Simulation summary

DFT-HSE06 gives CIPS (InCuP2S6) [Cc, No. 9] a high-frequency dielectric constant ε∞ of 5.92, a n of 2.43, a double refraction of 0.467, a sub-bandgap reflectance of 0.174 and an αel of 31.2 Å³ per formula unit.
DFT-r2SCAN predicts that MgBiO3 [P21/c, No. 14] (remark: has imaginary modes) has a high-frequency dielectric constant ε∞ of 5.65, a n of 2.38, a double refraction of 0.195, a sub-bandgap reflectance of 0.166, an αel of 9.28 Å³ per formula unit and a largest ωLO among the polar modes of 642 1/cm.
r2SCAN+rVV10 gives C10H8MnN6O4S2 [P-1, No. 2] an ω_max of 3235 1/cm, a highest zone-centre LO frequency of 3233 1/cm, a phonon band center of 924 1/cm, a Debye temperature θD from the average phonon frequency of 1773 K, a width of the largest phonon bandgap of 1081 1/cm and a zero-point vibrational energy (ZPVE) of 171.9 meV atom⁻¹.
DFT-r2SCAN predicts that SrZn(SO4)2 [R-3] (at 300 K) has a κL ∥ a (within one 100 nm grain) of 1.8 W/(m K), an intragranular κ_lat along the b axis (grain size 100 nm) of 1.8 W/(m K) and a lattice thermal conductivity along the c axis within a single 100 nm grain of 1.4 W/(m K).
r2SCAN+rVV10 gives Sr3As2 [Pnma, No. 62] (at 300 K) a cutoff frequency for 50% of the phonon heat transport in 100 nm grains of 53 1/cm and a cutoff frequency for 90% of the phonon heat transport in 100 nm grains of 122 1/cm.
DFT-r2SCAN predicts that ZnTiS3O12 [R3c, No. 161] has an electron polaron coupling constant α of 6.82, a hole Fröhlich parameter αh of 14.0 and a mean energy of the longitudinal polar phonons of 79 meV.
DFT-r2SCAN gives CuZn2As2O8 [P-1, No. 2] (at 600 K) a cutoff frequency for 50% of the phonon heat transport in 100 nm grains of 69 1/cm and a cutoff frequency for 90% of the phonon heat transport in 100 nm grains of 202 1/cm.
DFT-r2SCAN gives Zr3Sr2O8 [C2/m, No. 12] (at 300 K) a cutoff frequency for 50% of the phonon heat transport in 100 nm grains of 74 1/cm and a cutoff frequency for 90% of the phonon heat transport in 100 nm grains of 213 1/cm.